Calculated properties

WNb2CN2 (space group P-6m2), (11-20) surface plane, 4.4 Å thick by HSE06 hybrid DFT => work function 4.2 eV